Simulation summary

| Formula | Case | Method | Remark | XPS chemical shift of Co 2p3/2 from the substrate component [eV] |
|---|---|---|---|---|
| pristine Co(0001) | surface Co atom (bonded to 9 Co, and to C and O of the adsorbate; 0.1 Å above the adsorbate-free surface's top heavy atom) beside intact adsorbed acetone, adsorbate coverage of 1.19 per nm² | RPBE ΔSCF on r2SCAN+rVV10 geometries | about the mean of a spin-split line | -0.02 |